Computed values

FeNaP in P4/nmm by DFT (PBEsol) => volume per atom 15.7 Å3/atom
Pd2Te3 in R-3m by HSE12s => N(E) within ~0.4 eV of EF 0.473 states/eV per atom